Compound  Symmetry  System  Method  Result  lab value
Ge3AsO4F3  R3  -  LDA  computed E_g (direct) 3.740 eV  -
intermetallic Ni2CoAgIn2  Amm2  -  r²SCAN  mean atomic volume 17.4 Å³ per atom  -
Ca3AsClBr2  P4/mmm  -  GGA-PBEsol  computed E_g (direct) 1.536 eV  -
C8H5ClN4  P-1  at 1.5 GPa  r2SCAN+D3(BJ)-ATM  direction-averaged hole mass m_h (harmonic mean) 2.021 m_e  -
BeHgZnCdS4  Cm  -  BEEF-vdW  mean atomic volume 21.7 Å³ per atom  -
ordered PdTe0.5Se1.5  Pc  -  vdW-DF2  density of states within about 0.4 eV of the Fermi energy 0.578 states/eV per atom  -
ordered GeSe0.5Te0.5  Cm  biaxially strained by +3% in the (001) plane  SevenNet-0 (machine-learned potential)  strain energy 5.299 meV atom⁻¹; average in-plane normal stress (+ tensile, − compressive) 0.996 GPa  -
iron nickel titanium oxide (FeNiTi2O6)  R3  -  GGA-PBEsol  mean atomic volume 10.0 Å³ per atom  -
trigonal Se  P3221  -  MACE-MPA-0+D3(BJ) (machine-learned potential)  elastic stiffness coefficient c44 10.40 GPa; Poisson's ratio (Voigt–Reuss–Hill average) 0.343  C44 14.9 GPa (hexagonal, single crystal, 300 K), Poisson's ratio 0.27 (from measured elastic constants, ultrasonic)
intermetallic TiTa3  Fm-3m  -  LDA  bulk modulus B_0 192 GPa  -
C6H8As2  P21/c  at 8 GPa  rVV10  direction-averaged hole mass m_h (harmonic mean) 0.329 m_e  -
lanthanum lead iodide (La2PbI2)  R-3m  biaxially strained by -0.5% in the (001) plane  r2SCAN+D3(BJ)  mean atomic volume 40.4 Å³ per atom  -
indium orthotantalate (InTaO4)  Cmcm  -2.4% biaxial strain parallel to (001), zero out-of-plane strain  AM05  conduction-band effective mass 0.59 m_e  -
Cs2SiH6  Fm-3m  +2% uniaxial strain along [001]  HSE  conduction-band effective mass 0.43 m_e  -
intermetallic Ta5W3  P4/mmm  uniaxially strained by -2.4% along [001]  r²SCAN  computed energy band gap 0.00 eV  -
intermetallic W2MoCo3  Pmm2  at 3 GPa  LDA  density of states within about 0.2 eV of the Fermi energy 1.136 states/eV per atom  -